Task: estimate the r2SCAN+rVV10 result for Na2CrU2Se6 in C2/m.
Answer: magnetisation 0.32 T and spin polarisation at Fermi level 100 %

Task: estimate the r2SCAN+rVV10 result for RbAuSe2S in C2/c.
Answer: electrons per atom (filled shells, Rb 4p) 6.0, band centre from the valence band top (filled shells, Rb 4p) -10.80 eV, electrons per atom (filled shells, Au 5d) 9.6, band centre from the valence band top (filled shells, Au 5d) -3.35 eV, electrons per atom (filled shells, Se 4p) 4.4 and band centre from the valence band top (filled shells, Se 4p) -2.69 eV

Q: What does r2SCAN give for Ti4Bi2P in I4/mcm?
A: The absorption of a small sphere in water (400 to 700 nm) is 15 μm²/μm³ and the absorption of a small sphere in water (700 to 1350 nm) is 4.3 μm²/μm³.

Task: estimate the r2SCAN result for Zr4O5N2 in P1.
Answer: gap slope with pressure 0.9 meV/GPa, calculated gap slope with log volume -0.21 eV, calculated least direct gap slope with log volume -0.71 eV and hydrostatic bulk modulus 225 GPa

Q: What does r2SCAN+U give for FeOF (iron(III) oxyfluoride) in Pnma?
A: The bulk modulus is 104 GPa.

Q: What does r2SCAN give for the 237Np Mössbauer parameters of Cs2K3NpO6 in C2/m?
A: The isomer shift against NpAl2 (Np) is -80 mm/s, the quadrupole coupling (Np) is -13.79 mm/s, the field gradient Vzz (Np) is -7.05 ×10²¹ V/m² and the field gradient's asymmetry (Np) is 0.32.

Task: estimate the r2SCAN result for TaPd6Cu5 in Cmmm.
Answer: reflectance (450 nm) 64 %, reflectance (550 nm) 62 %, reflectance (633 nm) 61 % and reflectance (650 nm) 62 %

Q: What does r2SCAN give for Ca6Pd2Sn in Immm?
A: The mean Bader charge (Ca) is 1.22 e, the mean Bader charge (Pd) is -2.03 e and the mean Bader charge (Sn) is -2.42 e.

Task: estimate the r2SCAN result for Sr5Au2Sn in I4/mcm.
Answer: net moment 0.03 μB/atom

Q: What does r2SCAN give for Sr2MnPt4Sn3 in P-4m2?
A: The sizes of spin moments (with spin-orbit coupling, Mn) is 4.14 μB.

Task: estimate the r2SCAN+U result for PbFeF5 in C2/c.
Answer: nearest neighbours (Fe–F) 1.89 Å and nearest neighbours (Pb–F) 2.39 Å

Q: What does r2SCAN+rVV10 give for HfZr2Se6 in P-3m1?
A: The field gradient Vzz (Hf) is -4.53 ×10²¹ V/m², the field gradient's asymmetry (Hf) is 0.00, the quadrupole coupling size (Hf) is 369 MHz, the highest NQR line (Hf) is 79.1 MHz, the field gradient Vzz (Zr) is -2.35 ×10²¹ V/m² and the field gradient's asymmetry (Zr) is 0.00.

Task: estimate the r2SCAN+rVV10 shifted to the HSE06 gap result for MgSn2Te4 in C2/m.
Answer: calculated onset above band gap 0.39 eV, onset of direct absorption at 10 per μm 0.88 eV, direct absorption at 589 nm 39 per μm and efficiency of an ideal solar cell 0.5 μm thick by direct absorption 2.7 %

Q: What does r2SCAN give for ZnCr2O7 (zinc bichromate) in P21?
A: The energy of formation is -1.68 eV/atom.

Q: What does r2SCAN+rVV10 give for LaCuBi2 in P4/nmm?
A: The interband ε2 (3 eV) is 17 and the interband ε2 (5 eV) is 9.0.

Q: What does r2SCAN give for Y6Ag16Al7 in Fm-3m?
A: The energy of formation is -0.35 eV/atom.